DFT (r2SCAN) gives a Br substitutional on O (Br_O) in bixbyite In2O3 (charge state +1) a Bader effective charge of an individual In atom at a distance of 2.5 Å from the defect center of 1.85 e, a mean Bader charge per atom for 2 In atoms lying 2.6 Å from the defect center of 1.87 e, a Bader effective charge of an individual In atom at a distance of 2.7 Å from the defect center of 1.88 e, a Bader effective charge of an individual O atom at a distance of 2.7 Å from the defect center of -1.28 e, a Bader effective charge of an individual O atom at a distance of 2.9 Å from the defect center of -1.28 e and a mean Bader charge per atom for 2 O atoms lying 3.0 Å from the defect center of -1.28 e.